Simulation summary

Compound, Symmetry, Case, Method, Remark, Reflectivity at 589 nm [%], Refractive index n (λ = 589 nm), Extinction coefficient at 589 nm, Refractive index n (λ = 193 nm), Extinction coefficient at 193 nm
MnFeCoGa, "I-4m2, No. 119", 3 + 3 superlattice, PBEsol, doubtful, 60.16, 3.682, 3.879, 1.720, 1.594
Ti3Sb, "Cmcm, No. 63", -, SCAN, -, 54.35, 2.930, 3.198, 1.614, 2.417
PtMn2Ni2, P4/n, 2 + 2 superlattice, PBEsol, -, 74.45, 2.752, 5.385, 1.105, 2.006